First-principles data

MgCp2 adsorbed on α-quartz SiO2(0001) with 9.7 geminal silanols per nm², intact molecule, surface coverage 0.70 nm^-2; RPBE-D3//r²SCAN+rVV10 (remark: the same calculation in r2SCAN+rVV10 missed its lab check); E_ads (negative for stable adsorption): -0.42 eV
RuCpEt(CO)2 adsorbed on Ru(0001), with a quarter layer of O in hcp hollows (2×2), intact molecule, surface coverage 0.99 nm^-2; r²SCAN+rVV10 (remark: not checked against measurements; at best metastable, as a reacted form is lower in r2SCAN+rVV10); E_ads (negative for stable adsorption): -2.76 eV
BF3 on monoclinic HfO2(001) after fluorination to 7.6 bridging F per square nanometre, intact molecule, surface coverage 0.95 nm^-2; HSE06-D3//r²SCAN+rVV10 (remark: not checked against measurements; one of several forms of this termination; the surface is metastable, as it has a lower form); E_ads (negative for stable adsorption): -1.32 eV
H2 on CH2CHCH2/Mo(110) at a precoverage of 1.8 CH2CHCH2/nm², in-plane cell area 1.12 nm²; RPBE//rev-vdW-DF2 (remark: the same calculation in rev-vdW-DF2 missed its lab check on clean surfaces); adsorption energy (negative values indicate binding): -0.16 eV
HNEtMe adsorbed on Si(100)-(2×1), with one Cl on each dimer atom, coverage 0.85 per nm², intact; RPBE-D3//r²SCAN+rVV10 (remark: not checked against measurements); E_ads (negative for stable adsorption): -0.27 eV
Sn(iPr)(NMe2)3 adsorbed on hydroxylated α-Al2O3(0001), with 15.3 bridging OH per nm², intact molecule, surface coverage 0.73 nm^-2; rev-vdW-DF2//r²SCAN+rVV10 (remark: not checked against measurements); E_ads (negative for stable adsorption): -0.99 eV
acetic acid adsorbed on β-Si3N4(0001) with 6.0 F and 6.0 NH per nm², intact molecule, surface coverage 0.67 nm^-2; r²SCAN+rVV10 (remark: not checked against measurements); E_ads (negative for stable adsorption): -0.67 eV